Computed values

Zn2SiS4 in I-42m, No. 121 was studied in r²SCAN, where its optical dielectric constant calculated with r2SCAN equals 5.12.
CaGaGeH in P3m1 was studied in r²SCAN, where its optical dielectric constant calculated with r2SCAN equals 13.61.
Within r²SCAN, MgZn3O4 in Cm is found to have an optical dielectric constant calculated with r2SCAN of 3.80.
Within r²SCAN, AlSiTe3 in P-31m is found to have an optical dielectric constant calculated with r2SCAN of 9.50.
SnMgCu2Se4 in I-4, No. 82 was studied in r²SCAN, where its optical dielectric constant calculated with r2SCAN equals 11.27.